| compound | symmetry | case | functional | remark | low-frequency dielectric constant |
|---|---|---|---|---|---|
| BaSr5Si2O10 | Fmm2 | -3.6% biaxial strain in the (001) plane | r2SCAN | - | 16 |
| ordered AlAs0.2Sb0.8 | Imm2 | - | PBEsol | doubtful | 13 |
| Ca2CdZnTe2Se2 | Pmm2 | - | r2SCAN | - | 9 |
| cesium cadmium telluride Cs2CdTe2 | Ibam | cell parameters taken from Fr2CdTe2 | PBEsol | - | 9 |
| YScCu2O2S2 | P4mm | - | PBEsol | doubtful: two programs disagree under PBEsol | 31 |
| sodium magnesium aluminum sulfide NaMg2AlS4 | I-42m | +1.2% (100) biaxial strain | PBEsol | - | 7 |
| Sn3NO4F3 | R3 | - | r2SCAN | - | 13 |
| cesium scandium fluoride CsSc2F7 | Cmmm | - | PBEsol | - | 10 |
| sodium strontium iodide Na2SrI4 | C2/m | - | PBEsol | - | 7 |
| zinc aluminum selenide ZnAl2Se4 | P-42m | - | PBEsol+U | - | 9 |
| NaInAs2O7 | C2 | - | r2SCAN | - | 10 |
| B5As2P3 | R3m | - | r2SCAN | - | 9 |
| Mg2SiGeP3Bi | P1 | - | PBEsol | doubtful | 16 |
| ordered Cd0.5Zn0.5Te | Pmc2_1 | sheared by +3% between the [100] and [001] axes | PBEsol | doubtful | 11 |
| CaAg2SiSeS3 | P1 | - | PBEsol | doubtful | 16 |
| ordered BeTe0.25Se0.75 | Amm2 | - | r2SCAN+D3(BJ) | - | 8 |
| indium gallium phosphide InGa6P7 | Imm2 | - | r2SCAN | - | 12 |
| Rb3ClBr2 | Immm | - | PBEsol | - | 6 |
| BaHfSiO5 | C2/c | - | r2SCAN | - | 20 |
| Be4SO3 | P-43m | - | r2SCAN | - | 9 |
| LaZrBiO6 | P312 | - | PBEsol | - | 21 |
| BaSrO4 | Cmmm | - | PBEsol | - | 23 |
| ordered RbIn0.5Ga0.5H2 | Amm2 | cell parameters taken from K2InGaH4 | r2SCAN | - | 8 |
| cesium iridium sulfide CsIrS2 | P6_3/mmc | - | PBEsol | - | 12 |
| potassium yttrium iodide K3YI6 | R-3 | - | PBEsol | - | 6 |
| magnesium titanium fluoride MgTiF6 | Fm-3m | - | AM05 | - | 6 |
| scandium calcium bismuth oxide ScCa2BiO6 | R3 | - | r2SCAN | - | 16 |
| strontium aluminum oxide SrAl2O4 | Pnma | at 5 GPa | r2SCAN | - | 11 |
| β-Y2NCl3 | C2/m | - | PBEsol | - | 8 |
| Ag2CdZn3Al2S8 | P1 | - | r2SCAN | - | 8 |
| ordered YCl1.5I1.5 | P-6 | - | r2SCAN | doubtful: it relaxed to a cell whose proportions differ from the given one's by over 8% | 7 |
| Li4OI2 | I4/mmm | - | LDA | - | 11 |